Simulation summary

At the r²SCAN level, the (001) surface of NaZr2Ta4Bi2 [I4/mmm] shows a work function of 1.9 eV.
According to r²SCAN+rVV10, Cs3Sc8Zr4O8N8 [Cm] has a ρ_calc of 5.18 g cm⁻³, a crystal binding energy relative to isolated atoms of 6.56 eV atom⁻¹ and a density of states at the Fermi level of 0.121 per eV per atom.
At the r²SCAN+D4 level, GaTeI [P3m1] shows a magnetic moment per atom of 0.0 μ_B/atom.
At the HSEsol level, Ag13In7Ga7IO28 [P3] shows a calculated Eg (with SOC) of 1.47 eV, a ρ_calc of 7.40 g cm⁻³ and an energy relative to the most stable decomposition products of 62 meV atom⁻¹.
According to r²SCAN, SrNdAlGeO6 [R3] has a volume per atom of 11 A^3/atom.
According to r²SCAN+rVV10, a Ba2Pt(0001) slab [P-3m1] has a surface energy per unit area of 0.3 J/m².
According to LDA, a ScGe2(111) slab [Cmcm] has a work function of 4.3 eV.
At the r²SCAN level, a BeGe(100) slab [P213] (remark: perhaps lowered by a distortion) shows a surface energy per unit area of 0.0 J/m².
According to r²SCAN, Ba4MgHf3O11 [Pmmm] has a formation enthalpy of -3.4 eV atom⁻¹.
According to r²SCAN+U, a CrVO4-type FeVO4(001) slab has a surface energy per unit area of 0.8 J/m².
At the r²SCAN level, CsLaThTiO6 [P4/nmm] shows a G-modulus of 44 GPa and a Young's modulus of 112 GPa.
At the an optimally tuned hybrid with spin-orbit coupling level, CuZn2GaTe4 [I-4] shows a calculated energy gap of 1.4 eV.